{"compound": "4H-SiC", "space_group": "No. 186", "system": "defect pair of substitutional Al on the Si site and substitutional Cl on the C site (Al_Si–Cl_C), 4H polytype, charge +1, spin 1/2, on the hexagonal site of C and the hexagonal site of Si, about Cs symmetry, nucleus: Si with 4 C at 1.89 to 1.91 Å and 1 Si at 2.64 Å, 2.64 Å from the atom with the most spin", "method": "DD-PBE0 on HSE06 geometries", "remark": "rough, as it's sensitive to the k-mesh; the isotropic part lacks core polarization", "²⁹Si a_iso [MHz]": 0.14, "axial component b of the ²⁹Si hyperfine tensor (A∥ = a + 2b) [MHz]": -1.39}